When Sc2Pt9Au in P4/mmm is calculated with DFT (r2SCAN), the principal component of the electric field gradient at the gold site is 3.39 ×10²¹ V/m² and the η of the EFG at Au is 0.00.